- PoGa₂Se₄ (I4/m), (100) slab, 11.3 Å slab: HSE06 hybrid DFT ⟨d_NN⟩ 2.461 angstrom, film thickness measured between the outermost atomic centers 10.52 angstrom, closest atom–atom distance 2.362 angstrom
- Rh₃Ni₅ (I4̄m2), neutral Rh-site vacancy (V_Rh) (next to 10 Ni and 2 Rh), in the rhodium-rich limit, using a cell of 32 atoms: GGA-PBEsol formation enthalpy 1.74 eV